Calculated properties

Formula	Symmetry	System	Functional	Remark	Result	observed
Fe2CoPd5 intermetallic	P4/mmm, No. 123	(100) in-plane biaxial strain of -1.5%	DFT (PBEsol)	-	atomic volume 13 Å3/atom	-
Fe5Co6Pt2Ni intermetallic	P4mm, No. 99	+3% strain along the [110] axis, no transverse cell relaxation	DFT (PBEsol)	-	magnetic moment per atom 1.8 μ_B/atom	-
germanium monosulfide	R3m, No. 160	-	rev-vdW-DF2	-	formation enthalpy -0.4 eV per atom	GeS (orthorhombic, Pnma): formation enthalpy -69 kJ/mol
ordered Ge0.375Si0.625	Pm, No. 6	-	DFT (PBE)	-	computed Eg^dir 0.473 eV	-
MoSSe	-	sheet	DFT (PBEsol)	-	in-plane ⟨Y2D⟩ 123.8 N/m	-
ordered In0.25Ga0.75As	P3m1, No. 156	-	r2SCAN meta-GGA	-	conduction-band effective mass 0.03 m0	-
rocksalt gallium(III) nitride	-	-	GFN1-xTB (tight binding)	-	K0 112 GPa	bulk modulus 208 GPa (rock salt, high-pressure phase, bulk sample, high-pressure X-ray diffraction)
Ti2BiAlO6 (titanium bismuth aluminum oxide)	P4/mmm, No. 123	at p = 5 GPa	MACE-MPA-0 (machine-learned potential)	-	atomic volume 12 Å3/atom	-
PbCdI4	P4/mmm	-	TPSS	doubtful: it includes the strain energy of another functional's geometry	formation enthalpy -0.5 eV per atom	-
Na6SbBi	P-6m2, No. 187	in the unit cell of Na6AsBi	HSE06 hybrid DFT	-	computed Eg^dir 0.670 eV	-
WZrN2 (tungsten zirconium nitride)	P6_3/mmc, No. 194	-	PET-OMat-S (machine-learned potential)	-	elastic stiffness constant C44 193.7 GPa	-
Mn2PtPd5 intermetallic	P4/mmm, No. 123	in the unit cell of Mn2PtNi5	DFT-LDA	-	magnetic moment per atom 0.9 μ_B/atom	-
Nb2SiAs	P63/mmc	-	DFT (PBEsol)	-	atomic volume 17 Å3/atom	-
Os2CdZn4Ga	R-3m	at 4 GPa	PET-OMAD-S (machine-learned potential)	-	atomic volume 14 Å3/atom	-
PdAgCuSb (palladium silver copper antimonide)	P3m1, No. 156	-	LAK	doubtful	average electron speed at the Fermi level 7.797 10⁵ m/s	-
KMnI3 (potassium manganese iodide)	P6_3/mmc, No. 194	-	DFT (PBE)	-	harmonic mean of the directional hole effective masses 1.399 m0; maximum local spin moment 4.210 μB	-
SbPbS2	P6_3/mmc, No. 194	-	PBE+SOC	doubtful	electronic DOS in a window of about ±0.2 eV centered on the Fermi energy 0.325 states/eV per atom	-
CdMgSSe	P3m1, No. 156	-	DFT (PBE)	-	elastic stiffness constant C33 78.89 GPa; elastic stiffness constant C44 14.38 GPa; Poisson's ratio νH in the Hill approximation 0.348; isotropic aggregate VP 4.255 km s⁻¹; transverse sound velocity vt of the polycrystalline aggregate 2.057 km s⁻¹; Debye temperature ΘD from the average sound velocity 231.2 K	-
ZrGeSi2O8	C2/m	at 4 GPa	MS2	-	atomic volume 9 Å3/atom	-
ordered KCl0.5Br0.5	R-3m, No. 166	(0001) in-plane biaxial strain of +1.5%	DFT (PBE)	-	E_strained − E_unstrained 1.123 meV/atom; average in-plane stress (tensile positive) 0.338 GPa	-
PbHgSTe	Pmm2, No. 25	-	DFT-LDA	doubtful: it includes the strain energy of another functional's geometry	formation enthalpy -0.2 eV per atom	-
PdWS3Se	P3m1, No. 156	at p = 1.5 GPa	rev-vdW-DF2	-	relative volume variation -3.168 %	-
InSbTe3	-	nanosheet, +2% equibiaxial in-plane strain	DFT (PBE)	doubtful	CBM depth below vacuum 4.6 eV	-
rutile SnO2	P42/mnm	-1% biaxial strain in the (001) plane	HSE06@PBE	-	computed Eg^dir 2.832 eV	unstrained SnO2 (P42/mnm): band gap 3.5 eV (approximate)
SiGe2P4	P2_1/m, No. 11	-	PET-OMAD-S (machine-learned potential)	-	formation enthalpy 0.2 eV per atom	-
K2NaCl3 (potassium sodium chloride)	P-3m1, No. 164	(0001) in-plane biaxial strain of +2.4%	DFT (PBE)	-	atomic volume 30 Å3/atom	-
Sb2Se3	Pnma	+1.5% biaxial strain in the (100) plane	PBE+D3(BJ)	-	conduction-band effective mass 0.30 m0	unstrained Sb2Se3 (Pnma): electron mass 2.2 m_e
selenium	Pm-3m, No. 221	-	DFT-LDA	-	electronic DOS in a window of about ±0.2 eV centered on the Fermi energy 0.477 states/eV per atom; average electron speed at the Fermi level 16.48 10⁵ m/s	-
Ba2LaAg3O6 (barium lanthanum silver oxide)	P4/mmm, No. 123	(110) in-plane biaxial strain of +1.5%	SevenNet-0 (machine-learned potential)	-	E_strained − E_unstrained 2.604 meV/atom; average in-plane stress (tensile positive) 1.499 GPa	-
ordered Sn0.5Si0.5C	P6_3mc, No. 186	P3m1-ordered, unlike-pair fraction 50%	PET-MAD-S 1.6 (machine-learned potential)	-	total energy with respect to the P3m1 configuration with 25% unlike-atom pairs -6.320 meV/atom	-
InGa2Al2As5 (indium gallium aluminum arsenide)	Cm, No. 8	-	PET-MAD-S 1.6+D3(BJ) (machine-learned potential)	-	formation enthalpy -0.5 eV per atom	-
ordered GeS0.25Se1.75	-	nanosheet	DFT (PBE)	doubtful	electronic DOS in a window of about ±0.2 eV centered on the Fermi energy 0.204 states/eV per atom	-